First-principles data

DFT (r2SCAN) run on orthorhombic HfWTi2Si4 [Pmm2, No. 25] finished: lowest ω_opt(Γ) (< 0 if imaginary) = 41.84 cm-1
DFT (r2SCAN) run on monoclinic TiHf2NbO8 [Cm, No. 8] finished: E_f = -3.5 eV per atom
HSE12s run on tetragonal LaAu2SbAs [P4/nmm, No. 129], on the lattice of LaPd2SbAs finished: theoretical band gap = 0.0 eV
r²SCAN+rVV10 run on monoclinic Zr2WTiTe8 [C2/m, No. 12] finished: unit cell dimension a = 13.51 Å, unit cell dimension b = 7.638 Å, c lattice constant = 6.592 Å, ρ = 7.005 g/cm^3, nearest-neighbor distance averaged over all atoms = 2.795 Å, lattice angle β of the conventional cell = 90.23 °
RPA@r²SCAN run on hexagonal HfZnGa [P6_3/mmc, No. 194] finished: E_f = -0.4 eV per atom
rVV10 run on monoclinic ZrPtS4 [P2/m, No. 10], +0.5% uniaxial strain along [001] finished: cell volume per atom = 21 Å³/atom
DFT (PBEsol) run on Zr3AlS [Cmcm] finished: E_f = -1.0 eV per atom
DFT (PBEsol) run on orthorhombic LaPdSi2 [Cmcm, No. 63], +0.75% biaxial strain in the (001) plane finished: cell volume per atom = 19 Å³/atom
rev-vdW-DF2 run on VSn3Se8 [P-3m1], -2.25% biaxial strain in the (0001) plane finished: cell volume per atom = 24 Å³/atom
DFT (LDA) run on cubic ordered Hf0.25Zr0.75CoNiIn [P-43m, No. 215] finished: total magnetic moment per atom = 0.2 Bohr magnetons per atom
TM run on Co3Ir [Immm] (remark: doubtful: it includes the strain energy of another functional's geometry) finished: E_f = 0.1 eV per atom
HISS+SOC run on 2H-TaSe2 [P6_3/mmc, No. 194], -1% uniaxial strain along [11-20] finished: theoretical band gap = 0.0 eV [observed: unstrained TaSe2 (2H, P63/mmc): band gap 0 eV (a metal, no gap)]
rev-vdW-DF2 run on orthorhombic SnPtO4 [Cmmm, No. 65], +1.5% biaxial strain in the (100) plane finished: theoretical band gap = 0.0 eV
DFT (r2SCAN) run on rhombohedral ScCuAl4Ge2 [R-3m, No. 166], +3.6% shear strain between [0001] and [11-20] finished: theoretical band gap = 0.0 eV
PET-OMAD-S (machine-learned potential) run on InB3N4 [R3m] finished: arithmetic mean of the Voigt and Reuss shear moduli = 146.2 GPa, VRH-averaged elastic modulus E = 368.2 GPa, c11 = 423.7 GPa, c12 = 96.77 GPa, c13 = 185.2 GPa, c33 = 570.4 GPa
mBJ run on ST12 Si finished: median of the energy distribution of optical transitions = 3.440 eV